{"compound": "FeZnO3", "space_group": "R3", "method": "HSE06 hybrid DFT", "band gap by HSE06 [eV]": 0.88}
{"compound": "Fe24K12O41", "space_group": "P-3m1", "method": "HSE06 hybrid DFT", "band gap by HSE06 [eV]": 2.48}
{"compound": "NaSr2OsO6", "space_group": "P21/c", "method": "HSE06 hybrid DFT", "band gap by HSE06 [eV]": 1.10}
{"compound": "Pa2Pb2Ba2O11", "space_group": "Cmmm", "method": "HSE06 hybrid DFT", "band gap by HSE06 [eV]": 1.35}
{"compound": "cobalt(IV) fluoride", "space_group": "P21/c", "method": "HSE06 hybrid DFT", "band gap by HSE06 [eV]": 2.45}
{"compound": "CrVO2", "space_group": "P2/c", "method": "HSE06 hybrid DFT", "band gap by HSE06 [eV]": 0.00}
{"compound": "CrPdKF6", "space_group": "R-3m", "method": "HSE06 hybrid DFT", "band gap by HSE06 [eV]": 4.12}
{"compound": "Mn2Cr5O12", "space_group": "Cc", "method": "HSE06 hybrid DFT", "band gap by HSE06 [eV]": 1.09}
{"compound": "FeCoNiO4", "space_group": "Imma", "method": "HSE06 hybrid DFT", "band gap by HSE06 [eV]": 1.43}
{"compound": "Rb2CoFeO4", "space_group": "Pc", "method": "HSE06 hybrid DFT", "band gap by HSE06 [eV]": 2.85}
{"compound": "VNaAs", "space_group": "P4/nmm", "method": "HSE06 hybrid DFT", "band gap by HSE06 [eV]": 0.29}
{"compound": "CsCr2OS2", "space_group": "Pmma", "method": "HSE06 hybrid DFT", "band gap by HSE06 [eV]": 0.82}
{"compound": "CuCaO2", "space_group": "P4/mmm", "method": "HSE06 hybrid DFT", "band gap by HSE06 [eV]": 2.38, "experiment": "band gap = 1.5 eV"}
{"compound": "Mn2Na3O5", "space_group": "P-1", "method": "HSE06 hybrid DFT", "band gap by HSE06 [eV]": 2.22}
{"compound": "VMn2F6", "space_group": "P-31m", "method": "HSE06 hybrid DFT", "band gap by HSE06 [eV]": 2.87}
{"compound": "Tl2CuCoCl6", "space_group": "Cmc21", "method": "HSE06 hybrid DFT", "band gap by HSE06 [eV]": 1.43}
{"compound": "V2Cs3Br7", "space_group": "Cmmm", "method": "HSE06 hybrid DFT", "band gap by HSE06 [eV]": 3.97}
{"compound": "V2O3F", "space_group": "Imma", "method": "HSE06 hybrid DFT", "band gap by HSE06 [eV]": 1.85}
{"compound": "BeEuCaO3", "space_group": "C2/m", "method": "HSE06 hybrid DFT", "band gap by HSE06 [eV]": 2.28}
{"compound": "WMnMgBr7", "space_group": "P2/c", "method": "HSE06 hybrid DFT", "band gap by HSE06 [eV]": 2.80}
{"compound": "VMn2O6", "space_group": "P42/mnm", "method": "HSE06 hybrid DFT", "band gap by HSE06 [eV]": 1.23}
{"compound": "EuCl2", "space_group": "Fm-3m", "method": "HSE06 hybrid DFT", "band gap by HSE06 [eV]": 3.60}
{"compound": "Ti2MnO4", "space_group": "I41/a", "method": "HSE06 hybrid DFT", "band gap by HSE06 [eV]": 1.55}
{"compound": "Cu2ZrP2", "space_group": "P-3m1", "method": "HSE06 hybrid DFT", "band gap by HSE06 [eV]": 0.00}
{"compound": "Cu3Ba2O4Cl2", "space_group": "I4/mmm", "method": "HSE06 hybrid DFT", "band gap by HSE06 [eV]": 2.09}
{"compound": "TcFe2MnO6", "space_group": "R3", "method": "HSE06 hybrid DFT", "band gap by HSE06 [eV]": 2.04}
{"compound": "lanthanum cobalt manganese oxide", "space_group": "Pmma", "method": "HSE06 hybrid DFT", "band gap by HSE06 [eV]": 0.00}
{"compound": "VMnO3", "space_group": "Pna21", "method": "HSE06 hybrid DFT", "band gap by HSE06 [eV]": 1.27}
{"compound": "GdNbH8", "space_group": "C2/c", "method": "HSE06 hybrid DFT", "band gap by HSE06 [eV]": 0.35}
{"compound": "V2TiLi2O5", "space_group": "C2/m", "method": "HSE06 hybrid DFT", "band gap by HSE06 [eV]": 1.32}
{"compound": "Lu2VMoO7", "space_group": "Imma", "method": "HSE06 hybrid DFT", "band gap by HSE06 [eV]": 0.00}
{"compound": "WMoOBr3Cl4", "space_group": "P1", "method": "HSE06 hybrid DFT", "band gap by HSE06 [eV]": 1.40}